Calculated properties

1. Ni2In2Bi (space group P3m1), neutral Ni-on-Bi antisite, 30-atom cell: r²SCAN average outward breathing displacement of the defect's nearest neighbours -0.199 Å, maximum host-atom displacement 0.654 Å
2. WMoCr (space group P4/nmm): MACE-MPA-0 (machine-learned potential) Hill shear modulus 111.4 GPa, polycrystalline Young's modulus (Hill) 297.7 GPa, elastic modulus C11 498.9 GPa, elastic modulus C12 198.9 GPa, elastic modulus C13 203.6 GPa, elastic modulus C33 517.6 GPa
3. Co4B6O13 (space group I-43m), neutral Cu interstitial, 46-atom cell: DFT-LDA (remark: not the ground state) net μ_spin per cell 23 μ_B, maximum atom-resolved spin moment 2.479 μ_B
4. Sn2Si5 (space group C2/m), (001) surface, 9.2 Å film, hydrogen-capped: PET-MAD-S 1.6 (machine-learned potential) surface energy referenced to the bulk and molecular H2 0.480 J/m²
5. (100) TiSiSb surface (space group P4/nmm), slab thickness = 5.4 Å: r2SCAN+D3(BJ)-ATM surface energy 1.77 J/m²
6. Mo3SnS6Se2 (space group P3m1), Ge substituting for Sn, 1 in 4: BEEF-vdW (remark: doubtful: the average over energy may be far from the value at the Fermi level itself, and can even change the other way) density of electronic states g(E) within roughly 0.4 eV on either side of the Fermi level 0.094 states/eV per atom
7. MnFePt3Ni3 (space group P-4m2), Ti substituting for Mn, 1 in 4: GGA-PBEsol length of lattice vector a 3.699 Å, c-axis lattice parameter 7.450 Å, average of the 12 shortest interatomic distances from the doping site 2.669 Å, relative change in volume per atom 0.352 %
8. In3Al3PAs5 (space group Pm), Mg substituting for Al (next to 3 As and 1 P), 1 in 6: r²SCAN length of lattice vector a 7.226 Å, unit-cell parameter b 4.112 Å, c-axis lattice parameter 10.24 Å, average of the 4 shortest interatomic distances from the doping site 2.576 Å, relative change in volume per atom 1.087 %
9. ZnAlGaSiAs4 (space group I-4): rVV10 volume per atom 23.2 Å^3/atom
10. HfZr3Sb2P2 (space group P3m1), neutral antisite Hf on the Sb sublattice (next to 3 Hf and 3 Zr), 32-atom supercell, referenced to the pure elements: GGA-PBEsol formation enthalpy 4.49 eV
11. Pt4NiAg (space group P4/mmm): MACE-MPA-0 (machine-learned potential) (remark: without LO-TO splitting) top zone-centre optical mode 224 cm-1
12. Y7Au2Te2 (space group Imm2), neutral Te-site vacancy (8-fold site), 33-atom supercell, referenced to the pure elements: MACE-MPA-0 (machine-learned potential) formation enthalpy 4.08 eV
13. Mg9Si5 (space group P63/m): HSE ΔEf -0.13 eV/atom
14. CaRuCoAs2 (space group I-4m2), (100) surface, 7.9 Å film: OFR2 (remark: doubtful: it includes the strain energy of another functional's geometry) surface energy 1.36 J/m²
15. CuBi3O6 (space group P2/m): r2SCAN+D4 theoretical E_gap 0.74 eV
16. Pt3Ni (space group I4/mmm): GGA-PBEsol length of lattice vector a 3.827 Å, c-axis lattice parameter 7.641 Å, density 19.11 g cm⁻³, avg. NN distance rNN 2.704 Å, minimum distance between any two atoms 2.704 Å